Calculations on MnCo3Al2 (space group #164) with OFR2 yield a density of states within about 0.4 eV of the Fermi level of 0.560 states/eV per atom, a spin polarisation near the Fermi level of 50.35 % and a largest spin moment on one atom of 2.876 μB. With r²SCAN+rVV10, we obtain for K2Al2O2TeS (space group #25) a density of states within about 0.2 eV of the Fermi level of 0.165 states/eV per atom. Calculations on Ti5Co3 (space group P4/mmm) with r²SCAN yield a theoretical band gap of 0.00 eV. With optB88-vdW, we obtain for La2AlSi (space group Amm2) (-1.5% biaxial strain in the (010) plane) a volume of 27.2 Å³/atom. With v2-sregTM, we obtain for PdCu4 (space group P42/m) (-2.4% biaxial strain in the (001) plane) a density of states within about 0.4 eV of the Fermi level of 0.335 states/eV per atom. With SCAN+rVV10, we obtain for TiPt3Se6Te2 (space group P3m1) a magnetic moment of 0.01 μB/atom. With r²SCAN, we obtain for Pb3SnSeTe2S (space group #5) (remark: doubtful: the cells may differ in a second way, such as a distortion that only some of them made, so their differences needn't come from the stated change) an energy relative to the Pmm2 order with 46% unlike pairs of -5.069 meV/atom. With r²SCAN, we obtain for Pd5TlSb (space group P4/mmm) a density of 11.51 g/cm³, a mean distance to the nearest neighbour of 2.705 Å, a lattice constant a of 4.106 Å, a lattice constant c of 7.341 Å and a mean distance from the Tl site to its 12 nearest neighbours of 2.886 Å. With HSE, we obtain for Pd7LiCu4 (space group #25) a theoretical band gap of 0.00 eV. With r²SCAN, we obtain for CoRh4 (space group #87) a magnetic moment of 0.71 μB/atom. Calculations on 1T-PdTe2 with GGA-PBEsol yield a density of states within about 0.2 eV of the Fermi level of 0.511 states/eV per atom and a mean Fermi velocity of 6.376 10⁵ m/s. With PET-OMat-S (machine-learned potential), we obtain for NiZnSi6N6 (space group #225) (remark: without LO-TO splitting) a highest zone-center phonon of 1239 cm-1. With LDA+SOC, we obtain for hexagonal TaB2 a density of states within about 0.2 eV of the Fermi level of 0.329 states/eV per atom and a mean Fermi velocity of 8.626 10⁵ m/s. With PBEsol+SOC, we obtain for ordered Fe3Al0.5Ga0.5Si2 (space group #191) a magnetic moment of 0.70 μB/atom. Calculations on tetradymite-type Bi2Te2Se (space group R-3m) (+4.5% uniaxial strain along [11-20], other dimensions held) with PBE0 yield a theoretical smallest direct gap of 1.058 eV. When unstrained Bi2Te2Se (R-3m) is measured, the band gap is 0.3 eV. With HSE, we obtain for CaRuO4 (space group I41/amd) (-3% biaxial strain in the (001) plane) a theoretical band gap of 2.38 eV. With r²SCAN, we obtain for Ni3Zn2Sn (space group #164) (under +2.4% shear between [11-20] and [0001]) a density of states within about 0.2 eV of the Fermi level of 0.485 states/eV per atom, an energy relative to the unstrained cell of 0.923 meV/atom and a shear stress of 0.921 GPa. With PBEsol+SOC, we obtain for SmIr3B (space group #221) a density of states within about 0.2 eV of the Fermi level of 2.139 states/eV per atom, a largest spin moment on one atom of 5.093 μB and a largest orbital moment on one atom, in size of 2.027 μB. Calculations on WTiTe4 (space group Cmm2) with rev-vdW-DF2 yield a formation energy of -0.28 eV/atom. With mTASK, we obtain for Mo2Ir3Co3 (space group #187) (remark: doubtful) a density of states within about 0.2 eV of the Fermi level of 0.522 states/eV per atom, a spin polarisation near the Fermi level of -30.74 % and a largest spin moment on one atom of 1.812 μB. With PET-MAD-S 1.6 (machine-learned potential), we obtain for In7GaAs5Sb3 (space group R3m) a bulk modulus of 51 GPa. Calculations on ordered Ti0.25Zr0.75SSe (space group #156) (-0.5% uniaxial strain parallel to [1-100]) with r²SCAN+D3(BJ) yield an energy relative to the unstrained cell of 0.256 meV/atom and a uniaxial stress, positive in tension of -0.627 GPa. Calculations on IrInF6 (space group #166) with optPBE-vdW (remark: doubtful: it relaxed to a cell whose proportions differ from the given one's by over 8%) yield an electron effective mass of 1.13 m_e. Calculations on ordered Tl2Cd0.5Hg0.5Te2 (space group #10) with LDA (remark: doubtful) yield an extinction coefficient at 589 nm of 2.514.